Computed values

Crystal & Space group & System & Method & Remark & Result \\
\hline
Mo3NiRh2 & P-6m2, #187 & - & HSEsol & - & density of states within about 0.2 eV of the Fermi level 0.691 states/eV per atom; shear modulus (Hill average) 62.14 GPa; Young's modulus (Hill average) 174.3 GPa; elastic constant C11 369.1 GPa; elastic constant C12 335.6 GPa; elastic constant C13 184.8 GPa \\
PtNi2Cu3 & P-6m2 & - & LDA (VWN) & - & density of states within about 0.2 eV of the Fermi level 0.767 states/eV per atom \\
As2CdPb2 & R-3m, #166 & - & HSE12s & - & density of states within about 0.2 eV of the Fermi level 0.240 states/eV per atom \\
YAu2In2 & I4/mmm & - & r²SCAN & - & density of states within about 0.2 eV of the Fermi level 0.450 states/eV per atom; Drude plasma energy (mean over directions) 5.776 eV; Drude plasma energy (in the basal plane) 6.279 eV; Drude plasma energy (along c) 4.611 eV; resistivity times mean free path, ρλ (mean over directions) 12.97 10⁻¹⁶ Ω m²; resistivity times mean free path, ρλ (in the basal plane) 11.12 10⁻¹⁶ Ω m² \\
S2V & R-3m, #166 & - & rVV10+SOC & not the ground state; doubtful & density of states within about 0.2 eV of the Fermi level 0.801 states/eV per atom \\
AlZn & I41/amd, #141 & - & SCAN & - & density of states within about 0.2 eV of the Fermi level 0.303 states/eV per atom; mean Fermi velocity 15.53 10⁵ m/s \\
Co2N & Pnnm, #58 & +1.8% shear, axes [010] and [100] & HLE17 & - & density of states within about 0.2 eV of the Fermi level 0.786 states/eV per atom \\
AgTa2W2 & I4/mmm, #139 & using the Ta2W2Ru cell parameters & vdW-DF2 & - & density of states within about 0.2 eV of the Fermi level 0.890 states/eV per atom \\
Zr2CoIr3In2 & C222 & - & HSE & - & density of states within about 0.2 eV of the Fermi level 0.203 states/eV per atom \\
CaCoIrSi2 & I-4m2, #119 & - & HSE & - & density of states within about 0.2 eV of the Fermi level 0.224 states/eV per atom; shear modulus (Hill average) 96.37 GPa; Young's modulus (Hill average) 233.8 GPa; elastic constant C11 284.4 GPa; elastic constant C12 84.35 GPa; elastic constant C13 72.47 GPa \\
ZrGa2-type Al2Ti & - & - & AM05 & - & density of states within about 0.2 eV of the Fermi level 0.447 states/eV per atom \\
BInPtRh2 & P4/mmm, #123 & - & OFR2 & doubtful: the average over energy may be far from the value at the Fermi level itself, and can even change the other way & density of states within about 0.2 eV of the Fermi level 0.176 states/eV per atom \\